| Crystal | System | Method | Remark | d(W–Si) for the nearest Si atom among the neighbours of W and of its original site [angstrom] | W–Si bond-stretching force constant (closest Si atom among the neighbours of W and of its original site) [eV/Å²] | Interatomic distance from W to each of its 2nd to 3rd nearest Si among the neighbours of W and of its original site [angstrom] | Spring constant for stretching between tungsten and each of the 2nd through 3rd closest silicon atoms adjacent to it or to its initial position [eV/Å²] | Length of each of the 2 shortest W–C contacts, counting neighbors of W and of its unrelaxed position [angstrom] | W–C stretching force constant for the 2 nearest C atoms among the neighbors of W and of its initial site [eV/Å²] |
|---|---|---|---|---|---|---|---|---|---|
| 4H-CSi | W replacing C, 4H polytype, hexagonal (h) C site, neutral, W relaxed off the site, like an interstitial beside a vacancy | HSE06 | from a small supercell, whose images affect the defect strongly | 2.20 | 23.4 | 2.22 | 19.6 | 2.35 | 7.0 |